Calculated properties

Compound, System, Theory, Remark, Result
amorphous In-Ga-Zn-O (In:Ga:Zn = 3:1:1), "In atom (bonded to 5 O; 2.68 Å from the defect) at interstitial H (charge -1; as a hydroxyl; nearest metals In at 2.4 Å, In at 2.7 Å, In at 2.7 Å, In at 3.0 Å and Ga at 3.2 Å)", r2SCAN meta-GGA, "such values missed their lab check, which had only other elements; a learned potential made the glass; the structure isn't a minimum in HSE06; it may ionize in a larger cell; metals trap two of the electrons, and in HSE06 such forms are almost never as stable as charge +1", quadrupole coupling C_Q of ¹¹⁵In 257 MHz; field-gradient asymmetry η 0.43
amorphous ternary oxide containing indium and gallium in a mole ratio of 2 to 1, "In atom (with a share of the trapped electrons; neighbours O at 2.14, 2.15, 2.24, 2.37 and 2.50 Å; nearest metal In at 2.77 Å; 2.98 Å from the defect) at interstitial H (charge -1; as a hydroxyl; nearest metals Ga at 2.4 Å, In at 2.7 Å, In at 2.8 Å, Ga at 2.8 Å and In at 3.0 Å)", LAK on r2SCAN geometries, "such values missed their lab check, which had only other elements; a learned potential made the glass; it may ionize in a larger cell; metals trap two of the electrons, and in HSE06 such forms are almost never as stable as charge +1", quadrupole coupling C_Q of ¹¹⁵In -234 MHz; field-gradient asymmetry η 0.16
amorphous ternary oxide containing indium and zinc in a mole ratio of 2 to 1, "In atom (bonded to 6 O; to 5 O without the defect; 2.79 Å from the defect) at interstitial H (charge +1; as a hydroxyl; nearest metals Zn at 2.4 Å, In at 2.8 Å, In at 2.8 Å, In at 2.9 Å and In at 3.2 Å)", HSE06 on r2SCAN geometries, "such values missed their lab check, which had only other elements; a learned potential made the glass", quadrupole coupling C_Q of ¹¹⁵In 208 MHz
amorphous InGaZnO4 (cooled at 3 K/ps), "In atom (bonded to 6 O; 3.53 Å from the defect) at an O vacancy (charge +2; the missing O was bonded to 2 In and 1 Ga; nearest metals In at 2.0 Å, Ga at 2.1 Å, Ga at 2.5 Å, In at 2.7 Å and Ga at 3.3 Å)", r2SCAN meta-GGA, "such values missed their lab check, which had only other elements; a learned potential made the glass", quadrupole coupling C_Q of ¹¹⁵In -111 MHz; field-gradient asymmetry η 0.45
amorphous In-Ga-Zn-O (In:Ga:Zn = 2:1:2), "In atom (bonded to 5 O; 2.52 Å from the defect) at an O vacancy with one H 3.2 Å away (charge -1; as H on metal; the missing O was bonded to 1 In, 1 Ga and 2 Zn; the metals nearest to the vacant site are Ga at 1.5 Å, In at 1.9 Å, Zn at 2.2 Å, In at 3.0 Å and In at 3.6 Å)", HSE06 on r2SCAN geometries, "such values missed their lab check, which had only other elements; a learned potential made the glass; metals trap two of the electrons, and in HSE06 such forms are almost never as stable as charge +1; the sign means little, as η is near 1", quadrupole coupling C_Q of ¹¹⁵In -350 MHz
amorphous ternary oxide containing indium and zinc in a mole ratio of 5 to 1, "In atom (bonded to 6 O; 3.79 Å from the defect) at an O vacancy holding two H (charge 0; as two H on metals; the missing O was bonded to 2 In and 1 Zn; nearest metals Zn at 1.9 Å, In at 2.2 Å, In at 2.4 Å, Zn at 3.2 Å and In at 3.4 Å)", HSE06 on r2SCAN geometries, "such values missed their lab check, which had only other elements; a learned potential made the glass; the structure isn't a minimum in HSE06", quadrupole coupling C_Q of ¹¹⁵In 217 MHz
amorphous In-Ga-Zn-O (In:Ga:Zn = 4:1:1), "In atom (bonded to 6 O; 3.83 Å from the defect) at an O vacancy holding one H (charge +1; as H on metal; the missing O was bonded to 2 In, 1 Ga and 1 Zn; nearest metals Ga at 1.9 Å, In at 2.3 Å, Zn at 2.5 Å, In at 2.7 Å and In at 3.9 Å)", r2SCAN meta-GGA, "such values missed their lab check, which had only other elements; a learned potential made the glass", quadrupole coupling C_Q of ¹¹⁵In 180 MHz; field-gradient asymmetry η 0.66
amorphous ternary oxide containing indium and zinc in a mole ratio of 1 to 1, "In atom (with a share of the trapped electrons; neighbours O at 2.16, 2.26, 2.27, 2.29 and 2.29 Å; nearest metal Zn at 3.13 Å; 1.96 Å from the defect) at an O vacancy (charge 0; the missing O was bonded to 3 In; nearest metals In at 2.0 Å, In at 2.3 Å, In at 2.6 Å, Zn at 3.2 Å and Zn at 3.3 Å)", r2SCAN meta-GGA, "such values missed their lab check, which had only other elements; a learned potential made the glass; it may ionize in a larger cell", quadrupole coupling C_Q of ¹¹⁵In -83 MHz; field-gradient asymmetry η 0.24
amorphous In-Ga-Zn-O (In:Ga:Zn = 1:3:6), "In atom (bonded to 6 O; 3.09 Å from the defect) at an O vacancy (charge +2; the missing O was bonded to 2 Ga and 1 Zn; nearest metals Ga at 1.8 Å, Zn at 1.9 Å, Ga at 2.7 Å, In at 3.1 Å and Zn at 3.1 Å)", r2SCAN meta-GGA, "such values missed their lab check, which had only other elements; a learned potential made the glass", quadrupole coupling C_Q of ¹¹⁵In 342 MHz; field-gradient asymmetry η 0.27
amorphous ternary oxide containing indium and gallium in a mole ratio of 1 to 1, "In atom (bonded to 6 O at 2.15 to 2.26 Å), defect-free, quenched sample 6", r2SCAN with semicore states, "such values missed their lab check, which had only other elements; a learned potential made the glass", quadrupole coupling C_Q of ¹¹⁵In 236 MHz
amorphous In-Ga-Zn oxide (In:Ga:Zn = 1:2:1), "In atom (bonded to 5 O at 2.15 to 2.22 Å), defect-free, quenched sample 7", r2SCAN with semicore states, "such values missed their lab check, which had only other elements; a learned potential made the glass", quadrupole coupling C_Q of ¹¹⁵In -168 MHz
amorphous In-Ga-Zn-O (In:Ga:Zn = 2:1:1), "In atom (bonded to 6 O; 3.18 Å from the defect) at an O vacancy with one H 2.6 Å away (charge -1; as H on metal; the missing O was bonded to 1 In, 1 Ga and 2 Zn; the metals nearest to the vacant site are Ga at 1.6 Å, In at 1.7 Å, Zn at 2.2 Å, Zn at 2.3 Å and Zn at 3.6 Å)", r2SCAN meta-GGA, "such values missed their lab check, which had only other elements; a learned potential made the glass; metals trap two of the electrons, and in HSE06 such forms are almost never as stable as charge +1", quadrupole coupling C_Q of ¹¹⁵In -219 MHz; field-gradient asymmetry η 0.78
amorphous In-Ga-Zn-O (In:Ga:Zn = 5:1:3), "In atom (bonded to 5 O; 3.29 Å from the defect) at an O vacancy with one H 2.5 Å away (charge -1; as H on metal; the missing O was bonded to 2 In, 1 Ga and 1 Zn; the metals nearest to the vacant site are In at 1.8 Å, In at 1.9 Å, In at 2.7 Å, In at 3.3 Å and Ga at 3.6 Å)", HSE06 on r2SCAN geometries, "such values missed their lab check, which had only other elements; a learned potential made the glass; it may ionize in a larger cell; metals trap two of the electrons, and in HSE06 such forms are almost never as stable as charge +1", quadrupole coupling C_Q of ¹¹⁵In -218 MHz
amorphous In-Ga-Zn oxide (In:Ga:Zn = 3:2:1), "In atom (bonded to 6 O at 2.10 to 2.37 Å), defect-free, quenched sample 3", LAK on r2SCAN geometries, "such values missed their lab check, which had only other elements; a learned potential made the glass", quadrupole coupling C_Q of ¹¹⁵In 149 MHz
amorphous In2O3 (a-In2O3), "In atom (bonded to 6 O; 2.34 Å from the defect) at interstitial H (charge -1; as a hydroxyl; nearest metals In at 2.3 Å, In at 2.7 Å, In at 2.7 Å, In at 2.8 Å and In at 3.1 Å)", LAK on r2SCAN geometries, "such values missed their lab check, which had only other elements; a learned potential made the glass; it may ionize in a larger cell; metals trap two of the electrons, and in HSE06 such forms are almost never as stable as charge +1; includes a lasting rearrangement of the glass", quadrupole coupling C_Q of ¹¹⁵In 82 MHz
amorphous ternary oxide containing indium and gallium in a mole ratio of 3 to 1, "In atom (bonded to 6 O at 2.12 to 2.26 Å), defect-free, quenched sample 8", r2SCAN with semicore states, "such values missed their lab check, which had only other elements; a learned potential made the glass", quadrupole coupling C_Q of ¹¹⁵In 162 MHz